Simulation summary

formula & space group & system & functional & remark & result \\
\hline
rhombohedral sodium hexafluorobismuthate (NaBiF₆) & R-3, no. 148 & - & r2SCAN & - & cV(298 K) 0.492 J/g·K \\
Ba3MnTi2O9 & P63mc & - & r²SCAN+U & - & 1D u_rms(Ba) at 298 K 0.074 Å; 1D u_rms(Mn) at 298 K 0.059 Å; 1D u_rms(Ti) at 298 K 0.060 Å; 1D u_rms(O) at 298 K 0.078 Å \\
triclinic ordered GeSe₀.₈₇₅S₀.₁₂₅ & P-1, no. 2 & - & r²SCAN+rVV10 & - & 1D u_rms(Ge) at 0 K 0.049 Å; 1D u_rms(Se) at 0 K 0.046 Å; 1D u_rms(S) at 0 K 0.056 Å \\
Er2Si2O7 & C2/m & electrons & r²SCAN + SOC & - & Seebeck coefficient α for a doping density of 1e+18/cm³ at 900 K -550 μV/K; Seebeck coefficient α for a doping density of 1e+19/cm³ at 900 K -353 μV/K; Seebeck coefficient α for a doping density of 1e+20/cm³ at 900 K -169 μV/K \\
Nb₂AlC MAX phase & - & at 600 K & r2SCAN & - & phonon frequency at which cumulative κ_lat reaches 50% of the total 153 1/cm; phonon frequency at which cumulative κ_lat reaches 90% of the total 232 1/cm \\
β′-lithium nickel phosphate & - & - & r²SCAN+U & - & RMS atomic displacement (P, a axis, 298 K) 0.058 Å; rms displacement of P along the b axis at 298 K 0.057 Å; 298 K rms displacement ⟨u_c²⟩^(1/2) of phosphorus atoms 0.063 Å; RMS atomic displacement (O, a axis, 298 K) 0.080 Å; rms displacement of O along the b axis at 298 K 0.075 Å; 298 K rms displacement ⟨u_c²⟩^(1/2) of oxygen atoms 0.075 Å \\
cubic strontium stannate & Pm-3m, no. 221 & p-type carriers & HSE06 + SOC & - & Seebeck coefficient α for a doping density of 1e+18/cm³ at 900 K 842 μV/K; Seebeck coefficient α for a doping density of 1e+19/cm³ at 900 K 643 μV/K; Seebeck coefficient α for a doping density of 1e+20/cm³ at 900 K 445 μV/K; Seebeck coefficient α for a doping density of 1e+21/cm³ at 900 K 250 μV/K \\
trigonal SrPtF₆ & P-31c, no. 163 & - & r2SCAN & has imaginary modes & phonon ω_min (imaginary modes negative) -14 1/cm; max. phonon frequency 635 1/cm; highest zone-centre LO frequency 635 1/cm \\
rhombohedral Cs₄CdNi₃F₁₂ & R-3m, no. 166 & at 300 K & r²SCAN+U & - & grain-interior phonon thermal conductivity parallel to a at 100 nm grain size 1.2 W m⁻¹ K⁻¹; κL ∥ b (within one 100 nm grain) 1.2 W m⁻¹ K⁻¹; c-axis κph within one 100 nm crystallite 1.6 W m⁻¹ K⁻¹ \\
LiCdBO3 & P-1 & electrons & HSE06 + SOC & - & Seebeck coefficient α for a doping density of 1e+18/cm³ at 300 K -400 μV/K; Seebeck coefficient α for a doping density of 1e+19/cm³ at 300 K -209 μV/K; Seebeck coefficient α for a doping density of 1e+20/cm³ at 300 K -67 μV/K \\
Mg2NiF6 & P42/mnm & at 300 K & r²SCAN+U & - & lattice contribution to the thermal conductivity 14 W m⁻¹ K⁻¹; lattice contribution to thermal conductivity in the isotopically pure limit 15 W m⁻¹ K⁻¹; phonon thermal conductivity for a grain size of 100 nm 10 W m⁻¹ K⁻¹; lattice thermal diffusivity (D_lat) 4.6 mm²/s; constant-volume volumetric heat capacity ρc_v 3.09 MJ/(m³ K); anharmonic phonon line width in % of frequency (heat-capacity-weighted average) 1.3 \\
orthorhombic ErPdP & Pnma, no. 62 & - & r²SCAN + SOC & The undoped crystal's own electrons and holes change the coefficient by 10 μV/K or more up to 10¹⁹ per cm³ at 300 K, up to 10²⁰ at 600 K and up to 10²⁰ at 900 K, and the second set's often at heavier doping and lower temperature too. Those values, of which some even have their sign reversed, hang on the overlap, and on giving electrons and holes the same relaxation time. r2SCAN can close a real gap. In the DFT code and without spin-orbit coupling, HSE06 gives these bands no gap & relaxation-time-normalized electrical conductivity of the undoped crystal parallel to the c axis at 300 K 3.3 ×10¹⁸ per Ω m s; relaxation-time-normalized electrical conductivity of the undoped crystal parallel to the c axis at 600 K 7.4 ×10¹⁸ per Ω m s; relaxation-time-normalized electrical conductivity of the undoped crystal parallel to the c axis at 900 K 12 ×10¹⁸ per Ω m s \\
alpha-zinc silicate & - & p-type carriers & HSE06 + SOC & - & peak relaxation-time-normalized power factor at 300 K 5.4 ×10¹⁰ W/(m K² s); peak relaxation-time-normalized power factor at 600 K 8.8 ×10¹⁰ W/(m K² s); peak relaxation-time-normalized power factor at 900 K 9.3 ×10¹⁰ W/(m K² s) \\
orthorhombic strontium zinc oxysulfide (SrZnOS) & Cmc2₁, no. 36 & - & r2SCAN & - & frequency of the most intense Raman mode 55 1/cm; strongest Raman peak area as % of total spectral area 19; scattering efficiency of the strongest Raman line 33 ×10⁻⁹ per cm per sr; differential Raman cross section per unit volume summed over all lines 170 ×10⁻⁹ per cm per sr; ⟨ε∞⟩ 4.24 \\
A7 phosphorus & - & - & r²SCAN+rVV10 & - & 298 K rms displacement ⟨u_c²⟩^(1/2) of phosphorus atoms 0.089 Å; root mean square atomic displacement (P, ⊥ c, 298 K) 0.072 Å \\
LiGaS2 & Pna21 & holes & HSE06 + SOC & - & Seebeck coefficient α for a doping density of 1e+18/cm³ at 600 K 651 μV/K; Seebeck coefficient α for a doping density of 1e+19/cm³ at 600 K 454 μV/K; Seebeck coefficient α for a doping density of 1e+20/cm³ at 600 K 266 μV/K; Seebeck coefficient α for a doping density of 1e+21/cm³ at 600 K 118 μV/K \\